Computed values

When oxygen vacancy near the a-ZrO2/a-Al2O3 interface (0.1 Å into the amorphous Al2O3 from interface 1, total charge 0, reaction: the O vacancy + H2 → 2 H on its cations) is calculated with HISS (remark: one path at one site in one model; the H2 is bound to the site; a doubtful saddle; no saddle lies above both ends; not checked against measurements), the back-reaction barrier, Eb,rev is 1.57 eV.
When SiCl2(ads) → SiCl(ads) + Cl(ads) on the Mo(321) surface is calculated with harmonic transition-state theory on optB88-vdW//rev-vdW-DF2 (remark: the same calculation in rev-vdW-DF2 missed its lab check on barriers; no saddle, as the path falls straight to the products; a reactant or product has no intact minimum; further bonds break past the saddle), the log10 of the reverse rate constant in s⁻¹ at 300 °C, per site at unit coverages is 2.5.
We ran ωB97X-D3(BJ) on gaseous InCl2(OMe)⁺ (doublet, cation of: dichloro(methoxo)indium) and found that its Hirshfeld α − β electron population of the CH3O fragment is 0.99.
We ran dielectric-dependent range-separated hybrid r2SCAN on C substituting for B in free-standing single-layer h-BN (remark: such values missed their lab check) and found that its E(0/1+) - E_VBM is 4.17 eV, its charge-state transition energy E(+1/0) on the absolute vacuum scale is -3.68 eV, its E(1−/0) - E_VBM is 7.21 eV and its charge-state transition energy E(0/-1) on the absolute vacuum scale is -0.64 eV.
We ran ωB97M-V without VV10//ωB97X-D3(BJ) on gaseous SiBr(OMe) (name: bromo(methoxo)silicon) and found that its total dipole moment is 1.86 D.
When rock-salt AlN co-doped with 4.17 at.% Mg and 2.08 at.% V (cation basis) (fully relaxed, single Al45Mg2VN48 SQS) is calculated with HSE06 on r2SCAN+rVV10 geometries (remark: the same calculation in r2SCAN+rVV10 missed its lab check), the energy relative to the wurtzite phase is 266.2 meV per formula unit.
When Pt(MeCp)Me3 adsorbed on β-Si3N4(0001) with 6.0 F and 6.0 NH per nm² (coverage 0.67 per nm², intact) is calculated with rev-vdW-DF2//r2SCAN+rVV10 (remark: not checked against measurements), the ΔE_ads (negative means binding) is -0.49 eV.
When Fe in an interstitial position in c-silicon (charge +1, spin 3/2, about C3v symmetry, nucleus: Si with 4 Si at 2.35 to 2.36 Å, 4.56 Å from the atom with the most spin, mean of 3 alike) is calculated with PBEsol on HSE06 geometries, the spin-up minus spin-down electron count in the atom's Voronoi cell is 0.009 electrons.